First-principles data

We ran r2SCAN+SOC on Sr2TaN3 (C2/c) and found that its theoretical electronic band gap is 2.90 eV.

When Gd2S3-type Y2O3 (Pnma) is calculated with MACE-MPA-0 (machine-learned potential), the formation enthalpy is -3.59 eV per atom. Measurements on Y2O3 (Ia-3) find a formation enthalpy of -1907 kJ/mol (298 K).

We ran LDA on the (010) surface of FeSbSe (P21/c) (12.1 Å film) and found that its VBM depth below vacuum is 4.86 eV.

When RhNbO4 (001) (P2/c) (10.2 Å thin film) is calculated with PBEsol, the VBM depth below vacuum is 5.85 eV.

We ran SevenNet-l3i5 (machine-learned potential) on Y3AsS2 (100) (Immm) (7.9 Å thin film) and found that its γ_surf is 1.02 J/m2.

When a neutral H interstitial (H_i) in Ti4Co7Ge6 (Im-3m) (supercell of 34 atoms) is calculated with HSE06 (remark: doubtful: the average over energy may be far from the value at the Fermi level itself, and can even change the other way), the DOS near E_F (about ±0.4 eV) is 0.604 states/eV per atom.

We ran PET-OMat-S (machine-learned potential) on La2Sc2BiSb (I4mm) and found that its elastic constant C44 is 21.02 GPa, its Hill-averaged Poisson ratio is 0.309, its longitudinal sound velocity v_l (polycrystalline) is 3.758 km s⁻¹, its polycrystalline transverse sound velocity is 1.978 km s⁻¹ and its Debye temperature from elastic constants is 212.9 K.

We ran vdW-DF2 on a Ta atom occupying a W lattice site (Ta_W) (12-fold site) in TiW (R3) (1 out of 16) (remark: doubtful: it includes the strain energy of another functional's geometry) and found that its substitutional energy is 0.10 eV.